DFT results

an O vacancy with added NH near the interface of monoclinic HfO2(001) on amorphous SiO2 (0.7 Å into the monoclinic HfO2 from interface 1) was studied in HISS (remark: one site in one model; the passivant doesn't stay bonded at the defect; includes a wider rearrangement of the stack; the same calculation in HSE06 missed its lab check), where its trap energy above the monoclinic HfO₂ valence band, +6/+5 transition equals 0.29 eV.